Computed values

Calculations on Cl2 Gd1 La1 O2 [No. 99] with r²SCAN yield an average atomic basin volume of lanthanum from Bader analysis of 18.5 Å³, an average atomic basin volume of gadolinium from Bader analysis of 15.6 Å³, an average atomic basin volume of oxygen from Bader analysis of 12.5 Å³ and an average atomic basin volume of chlorine from Bader analysis of 26.1 Å³.

Calculations on Ag2 Ba1 Se4 Si1 [No. 121] with r2SCAN+rVV10 yield a Si-site V<sub>zz</sub> of 0.72 ×10²¹ V/m², a Si-site field-gradient asymmetry parameter of 0.00, a Se-site V<sub>zz</sub> of 23.0 ×10²¹ V/m² and a Se-site field-gradient asymmetry parameter of 0.75.

Calculations on Ni4 Sn2 Y1 [No. 140] with r²SCAN yield a closest Ni–Ni contact distance of 2.47 Å, a closest Ni–Sn contact distance of 2.51 Å and a closest Y–Ni contact distance of 2.99 Å.

Calculations on Ag2 Ge1 S3 Se1 Sr1 [No. 1] with r²SCAN yield a band gap pressure coefficient of -27.0 meV/GPa, a theoretical dE_g/d ln V of 1.12 eV, a theoretical change in the smallest direct energy gap per unit volumetric strain of 2.02 eV and an inverse volume compressibility of 41.5 GPa.

Calculations on BaAuAl2Si [I4mm] with r²SCAN yield a mean net atomic charge of Ba from Bader analysis of 1.21 e, a mean net atomic charge of Au from Bader analysis of -2.46 e, a mean net atomic charge of Al from Bader analysis of 1.47 e and a mean net atomic charge of Si from Bader analysis of -1.68 e.

Calculations on Sr4RhGa3 [Pmm2] with r²SCAN yield an unscreened plasma frequency of 2.57 eV, a √⟨v_F²⟩ of 3.55 ×10⁵ m/s, a resistivity–mean free path product (ρλ) of 28.1 ×10⁻¹⁶ Ω m², a minimum plasma frequency of 1.99 eV, a largest principal plasma frequency of 3.02 eV and a ρλ along the most favorable axis of 22.1 ×10⁻¹⁶ Ω m².

Calculations on C<sub>11</sub>H<sub>12</sub>N<sub>4</sub> [No. 2] with r2SCAN+rVV10 yield a conduction-band density-of-states effective mass of 4.3 m_0, a N<sub>C</sub> (300 K) of 2.2e+20 cm^-3, a splitting between the lowest and second-lowest conduction bands of 0.08 eV, a hole eff. mass of 3.7 m_0, a density-of-states mass m<sub>d</sub>* for holes of 5.6 m_0 and a valence band effective density of states N<sub>v</sub> at 300 K of 3.3e+20 cm^-3.

With r²SCAN, we obtain for As1 Bi1 C2 Nb4 [No. 187] a closest Nb–C contact distance of 2.20 Å, a closest Nb–As contact distance of 2.67 Å and a closest Nb–Bi contact distance of 3.02 Å.

With r²SCAN, we obtain for Ca3RhCu [Pmmn] a modulus of rigidity (G) of 15.0 GPa, an E of 39.5 GPa, a transverse contraction ratio of 0.31, a ρ of 3.78 g cm⁻³, an inverse volume compressibility of 32.1 GPa and a Ranganathan–Ostoja-Starzewski anisotropy index of 3.2.

With r²SCAN, we obtain for K1 Na1 O4 Se1 [No. 82] a K 3p orbital occupancy per atom of 6.0, a K 3p-band center vs. VBM (occupied states) of -10.92 eV, a Se 4p orbital occupancy per atom of 1.4, a Se 4p-band center vs. VBM (occupied states) of -4.64 eV, an O 2p orbital occupancy per atom of 5.0 and an O 2p-band center vs. VBM (occupied states) of -1.53 eV.

With r²SCAN, we obtain for LaCoNi [Imma] a closest Co–Ni contact distance of 2.29 Å and a closest La–Ni contact distance of 3.10 Å.

Calculations on F6 K3 Na2 Tl1 [No. 12] with r²SCAN yield an electron effective mass along the b axis of 0.32 m_0, a conduction-band effective mass at 5° from [10−1] of 27 m_0 and an effective electron mass at 28° to the ab-plane normal of 29 m_0.

Calculations on Pt6 Sc1 Ta1 [No. 123] with r²SCAN (remark: metallic, and in good metals electrons carry most of the heat) yield a K/G of 2.09, a longitudinal elastic wave velocity (v<sub>l</sub>) of 4.68 km s⁻¹, a transverse elastic wave velocity v<sub>t</sub> of 2.53 km s⁻¹, a Debye velocity of 2.83 km s⁻¹, a Θ<sub>D</sub> of 336 K and a minimum lattice thermal conductivity of 0.86 W/m·K.

Calculations on Cl1 Co1 Mo1 O4 [No. 129] with r2SCAN+U+rVV10 yield an electron band mass of 6.70 m_0.

With r²SCAN, we obtain for Au2 In2 Mg1 [No. 59] an interband part of Im ε(ω) at a photon energy of 3 eV of 14 and an interband part of Im ε(ω) at a photon energy of 5 eV of 3.0.

With r²SCAN, we obtain for SrTeO3 [Pnma] a ΔH<sub>f</sub> of -2.08 eV/atom.